{"formula": "baddeleyite-type HfO2", "case": "Ru in an interstitial position, N↑ − N↓ equivalent to 1 μB at q = +3 and 2 μB at q = +2", "xc": "HSE", "remark": "a lower electronic state was found; the spin is unsure; the host also self-traps holes; such barriers missed their lab check, and real ones can be far lower", "classical activation energy for hole capture at charge +2, from the CC diagram [eV]": 0.07, "Marcus barrier height for hole trapping at the defect with charge +2 [eV]": 0.00}